Calculated properties

low-density amorphous InGaZnO4 (4.75 g/cm³), O atom (bonded to 1 Ga and 2 Zn at 1.82 to 1.98 Å), defect-free, quenched sample 3 by r2SCAN meta-GGA (remark: such values missed their lab check; a learned potential made the glass; the sign means little, as η is near 1) -> ¹⁷O quadrupolar coupling constant C_Q -3.74 MHz, quadrupole asymmetry parameter η 0.93